Calculated properties

We ran HSEsol on the (11-20) surface of MgAcReO6 (P312) (5.2 Å film) and found that its electron affinity χ is 4.40 eV. When the (100) surface of ZrNbNO3 (P21) (10.0 Å film) is calculated with hybrid DFT (HSE06), the electron affinity χ is 3.93 eV. We ran DFT (r2SCAN) on the ordered Ba0.5Sr0.5Te(10-10) surface (#166) (film thickness 8.3 Å) and found that its electron affinity χ is 3.04 eV. We ran DFT (r2SCAN) on the (100) surface of FrTl2Cl3 (I4/mmm) (4.7 Å film) and found that its electron affinity χ is 1.47 eV. We ran hybrid DFT (HSE06) on the TlPO3(0 0 1) surface (#14) (film thickness 12.1 Å) and found that its electron affinity χ is 2.22 eV. We ran DFT (LDA) on the (010) surface of CdHg2Se3 (Cc) (19.5 Å film) and found that its electron affinity χ is 5.12 eV. When an isolated sheet of SnTeS4 (#12) (2-layer slab) is calculated with r2SCAN+D3(BJ), the electron affinity χ is 5.12 eV. We ran DFT (LDA) on the LiCaBi(1 0 0) surface (#62) (film thickness 11.5 Å) (remark: doubtful: the cell's symmetry or starting geometry may have kept it from a lower structure) and found that its electron affinity χ is 3.15 eV. When the (10-11) surface of geikielite (MgTiO3) (R-3) (16.7 Å film) is calculated with hybrid DFT (HSE06), the electron affinity χ is 2.11 eV. We ran r2SCAN+rVV10 on the HgZn2Se2Te(11-20) surface (#156) (film thickness 4.2 Å) and found that its electron affinity χ is 3.59 eV. We ran HISS on the (11-20) surface of MgHg2ZnS4 (R3m) (6.0 Å film) and found that its electron affinity χ is 3.70 eV. We ran vdW-DF-C09 on a sheet of Sr2SeBr2 (R-3m) (1 layer) and found that its electron affinity χ is 3.15 eV.